Calculated properties

| formula | space group | method | remark | energy of formation [eV/atom] | experiment |
|---|---|---|---|---|---|
| Ag₂LiAsSe₄ | I-4 | r2SCAN+D3(BJ) | doubtful: it includes the strain energy of another functional's geometry | -0.33 | - |
| Pd₄CuGaP | P4/mmm | PET-OMat-S (machine-learned potential) | - | -0.48 | - |
| Ni2In-type CaF₂ | - | PET-MAD-S 1.6 (machine-learned potential) | - | -4.08 | CaF2 (Fm-3m): formation enthalpy = -1228 kJ/mol (298 K) |
| CdAg | I4₁/amd | HSE06 | - | -0.08 | CdAg (Pm-3m): formation enthalpy = -0.0565 eV/atom (298 K) |